Compound	Space group	System	Functional	Remark	Result
MgScNi (101) surface	P4/mmm	9.1 Å film	DFT (PBEsol)	-	density of states within about 0.2 eV of the Fermi energy 0.795 states/eV per atom
Ta₂Te₂Se	C2/m	freestanding sheet, 1 layer	HSE06+D3(BJ)	-	density of states within about 0.2 eV of the Fermi energy 0.322 states/eV per atom
Mg₃IrAu₂ (110) surface	P4/mmm	8.8 Å film	hybrid DFT (HSE06)	doubtful	density of states within about 0.2 eV of the Fermi energy 0.322 states/eV per atom
HgSn₃SbAs (100) surface	P2₁/m	8.7 Å film	hybrid DFT (HSE06)	-	density of states within about 0.2 eV of the Fermi energy 0.308 states/eV per atom
Tc₂P₃ (100) surface	C2/m	5.1 Å film	DFT (r2SCAN)	-	density of states within about 0.2 eV of the Fermi energy 0.537 states/eV per atom
MgTiCuIn	-	film, in (110) orientation,, about 11 Å thick, with Sn for the outermost In	DFT (PBEsol)	-	density of states within about 0.2 eV of the Fermi energy 0.769 states/eV per atom; spin polarization around the Fermi energy -5.82 %; largest local magnetic moment (spin contribution) 0.471 μB
Rb	I4/mmm	(001) surface, 5.3 Å film	WC	doubtful	density of states within about 0.2 eV of the Fermi energy 0.821 states/eV per atom
PtIn₂ (311) surface	Fm3̄m	9.6 Å film	r2SCAN+SOC	-	density of states within about 0.2 eV of the Fermi energy 0.521 states/eV per atom
NbAu₂ (001) surface	Cmcm	7.2 Å film	hybrid DFT (HSE06)	-	density of states within about 0.2 eV of the Fermi energy 0.520 states/eV per atom
TiPtAuCu	I-4m2	(100) surface, 9.7 Å film	DFT (PBEsol)	-	density of states within about 0.2 eV of the Fermi energy 0.818 states/eV per atom
Mg4PdZn2	R-3m	(0001) surface, 14.4 Å film	BEEF-vdW	-	density of states within about 0.2 eV of the Fermi energy 0.400 states/eV per atom
AuCu₂SiS₄ (100) surface	I4̄2m	5.4 Å film	DFT (PBEsol)	-	density of states within about 0.2 eV of the Fermi energy 0.823 states/eV per atom
Fe₂Ni₅ (100) surface	C2/c	10.9 Å film	HSE12s	-	density of states within about 0.2 eV of the Fermi energy 0.235 states/eV per atom; spin polarization around the Fermi energy -14.10 %; largest local magnetic moment (spin contribution) 3.576 μB
FePd4	I4/m	(110) surface, 12.9 Å film	DFT (PBEsol)	-	density of states within about 0.2 eV of the Fermi energy 0.980 states/eV per atom; spin polarization around the Fermi energy -49.41 %; largest local magnetic moment (spin contribution) 3.280 μB
UPt (112̄0) surface	R3̄m	5.7 Å film	DFT (LDA)	-	density of states within about 0.2 eV of the Fermi energy 2.460 states/eV per atom; spin polarization around the Fermi energy 20.76 %; largest local magnetic moment (spin contribution) 1.272 μB
WIr	-	film, in (110) orientation,, about 8 Å thick ({100} on the underlying cubic axes), with Pt for the outermost Ir	DFT (PBEsol)	-	density of states within about 0.2 eV of the Fermi energy 0.671 states/eV per atom
HfTaSe₂Te₂	P2/m	freestanding sheet, 2 layers	HSEsol	-	density of states within about 0.2 eV of the Fermi energy 0.375 states/eV per atom
Ti₂NbPd (110) surface	P4/mmm	6.7 Å film	SOGGA	-	density of states within about 0.2 eV of the Fermi energy 1.604 states/eV per atom
Zr₃PtCu₂Al₃ (101̄0) surface	P6̄2m	22.7 Å film	DFT (PBEsol)	-	density of states within about 0.2 eV of the Fermi energy 0.657 states/eV per atom
Hf₅TiN₅ (100) surface	C2/m	9.4 Å film	r2SCAN+SOC	-	density of states within about 0.2 eV of the Fermi energy 0.444 states/eV per atom
MgZrAl	P-62m	(10-10) surface, 20.4 Å film	mTASK	-	density of states within about 0.2 eV of the Fermi energy 0.593 states/eV per atom
Ru₄Ni₃	-	film, in (100) orientation,, about 8 Å thick ({221} on the underlying cubic axes), with Fe for the outermost Ru	DFT (LDA)	-	density of states within about 0.2 eV of the Fermi energy 1.312 states/eV per atom; spin polarization around the Fermi energy -10.07 %; largest local magnetic moment (spin contribution) 2.794 μB
SrPt₂CuSi₂ (101̄0) surface	P3̄m1	14.4 Å film	r2SCAN+SOC	-	density of states within about 0.2 eV of the Fermi energy 0.433 states/eV per atom
Pt5NiGeSi2	I-4m2	(100) surface, 3.9 Å film	hybrid DFT (HSE06)	-	density of states within about 0.2 eV of the Fermi energy 0.285 states/eV per atom